DFT results

rev-vdW-DF2 predicts that the reaction Al(acac)(CH3)2* → Al(CH3)2* + acac* on Al/Cu-terminated η2-CuAl(001) (axes b < c < a) (acac: acetylacetonate) (remark: this method puts whole depositions too far uphill) has a ΔE_rxn (species adsorbed separately) of 0.94 eV. PBE0-D3(BJ) on r2SCAN+rVV10 geometries predicts that the reaction Ge-Se + H2O → Ge-OH + H-Se of one molecule with one Ge-Se bond in amorphous GeSe2 (lowest found in a search over such bonds) (remark: the same calculation in r2SCAN+rVV10 missed its lab check on reaction energies; a learned potential made the glass) has a reaction energy relative to the gas-phase molecule and the pristine glass (negative = exothermic) of -0.20 eV. optB88-vdW//rev-vdW-DF2 predicts that Si3H8* → SiH3SiH2* + SiH3* on Si-terminated CoSi2(111) with 1.8 PF3 nm⁻² preadsorbed (slab cell with a surface area of 1.12 nm²) (remark: not checked against measurements; an adsorbed state may be short-lived) has a ΔE_rxn (species adsorbed separately) of -0.96 eV. RPBE//rev-vdW-DF2 predicts that HCOOH* → HCO* + OH* on C6H6-precovered Mo(321) (1.2 C6H6/nm²) (slab cell with a surface area of 1.67 nm²) (remark: not checked against measurements) has a ΔE_rxn (species adsorbed separately) of -1.47 eV. HSE06-D3(BJ)//r2SCAN+rVV10 with a ωB97M-V cluster correction predicts that the reaction O-SiH2(NEt2)* + H2O2 → O-SiH2(OOH)* + HNEt2 (co-reactant's ligand exchange; following O-H* + SiH2(NEt2)2 → O-SiH2(NEt2)* + HNEt2; the grafted Si is bonded to one O of the surface) on α-cristobalite SiO2(101) slab with 4.9 single Si–OH groups per square nanometer of surface (A_cell = 1.63 nm²) (remark: not checked against measurements; other bonds change too) has a ΔE from infinitely separated reactants to infinitely separated products of -0.27 eV, a ΔE_rxn from separated reactants to products still adsorbed on the surface of -1.03 eV and a desorption energy of the gas-phase product of 0.75 eV. RPBE//rev-vdW-DF2 gives the reaction Ti(N(CH3)2)2Cl2* → Ti(N(CH3)2)2Cl* + Cl* on Si/Ti-terminated C54-TiSi2(131) (axes a < b < c) (remark: this method puts whole depositions too far uphill) a ΔE_rxn (species adsorbed separately) of -1.30 eV. r2SCAN+rVV10//rev-vdW-DF2 gives SiH2I2(ads) → SiHI2(ads) + H(ads) over I-precovered (5.1 per nm²) Ru/Si-terminated RuSi(110) of the CsCl type (slab cell with a surface area of 0.97 nm²) (remark: not checked against measurements; the layer rearranges into a higher form than its reference, and a lower one may exist) a ΔE_rxn (species adsorbed separately) of 0.04 eV. optB88-vdW//rev-vdW-DF2 gives the reaction cyclo[C(CH2)CHCHCHCH]* + O* → cyclo[C(CH)CHCHCHCH]* + OH* on Rh(100) (remark: not checked against measurements) a ΔE_rxn (species adsorbed separately) of 0.33 eV. optB88-vdW//rev-vdW-DF2 gives the elementary step CH3CH2I* → CH3CHI* + H* on PF3-covered Ir(111) with 2.9 preadsorbed PF3 per nm² (slab cell with a surface area of 1.03 nm²) (remark: not checked against measurements; an adsorbed state may be short-lived) a ΔE_rxn (species adsorbed separately) of 0.28 eV. r2SCAN+rVV10 predicts that the reaction SiH2Cl2(g) + H* → SiH2Cl* + HCl(g) (exchange with a surface group; the molecule's Si atom gives one of its own H atoms to the leaving group, and takes the surface's) at a surface Al atom on AlN(0001) under H coverage (θ(H) = 3/4 of atop sites, 1.00 nm² surface cell) (remark: not checked against measurements; other bonds change too) has a ΔE from infinitely separated reactants to infinitely separated products of -0.79 eV. RPBE//r2SCAN+rVV10 predicts that the ligand transfer Cl* + Zn(CH3)2 → CH3* + ZnCl(CH3), which hands CH3 to a top Hf atom (originally bonded to 4 O and 3 Cl) on Cl-covered monoclinic HfO2(-111), 9.2 Cl atoms/nm² (1.31 nm² slab cell) (remark: not checked against measurements; a far lower form of the product probably exists; includes the strain of a crowded layer) has a reaction energy to the adsorbed products, referenced to the separated reactants, excluding desorption of 1.53 eV. r2SCAN+rVV10 predicts that the reaction Si-C + HBr → Si-Br + H-C of one molecule with one Si-C bond in organosilicate glass (SiCOH) with CH2 as a quarter of its bridges (modelled as Si32C16O48H32) (at one 1.87 Å bond picked for a low transition state, with the attacked Si bonded to 2 O and 2 C, and the leaving C to 2 H and 2 Si at angles of 109°, 110° and 111° to the bond) (remark: this method missed its lab check on reaction energies; the glass is a bond-switching model) has a reaction energy relative to the gas-phase molecule and the pristine glass (negative = exothermic) of 0.08 eV. RPBE//rev-vdW-DF2 predicts that the reaction Al(CH3)3I* + Cu* → Al(CH3)2I* + Cu(CH3)* on Cu(111) (remark: this method puts whole depositions too far uphill; an adsorbate has partly split) has a ΔE_rxn (species adsorbed separately) of -0.43 eV. RPBE//rev-vdW-DF2 predicts that the reaction Ni(iPr-amd)2* → Ni(iPr-amd)* + iPr-amd* on Al-terminated Ni2Al3(10-11) (iPr-amd: N,N'-diisopropylacetamidinate) (remark: this method puts whole depositions too far uphill) has a ΔE_rxn (species adsorbed separately) of -1.87 eV. r2SCAN on r2SCAN+rVV10 geometries predicts that the reaction Si-O + NH3 → Si-NH2 + H-O of one molecule with one Si-O bond in ZrSiO4 glass (scission of one typical 1.64 Å bond, first shell of attacked Si: 4 O, of departing O: 1 Si + 2 Zr, O-centered angles involving this bond 113° and 132°) (remark: the same calculation in r2SCAN+rVV10 missed its lab check on reaction energies; a learned potential made the glass; other bonds change too; the search is unsure in glasses with a metal) has a reaction energy relative to the gas-phase molecule and the pristine glass (negative = exothermic) of 1.41 eV. optB88-vdW//rev-vdW-DF2 predicts that the reaction Ni(EtCp)2* → Ni(EtCp)* + (EtCp)* on Al-terminated NiAl(100) (remark: this method puts whole depositions too far uphill) has a ΔE_rxn (species adsorbed separately) of -3.60 eV.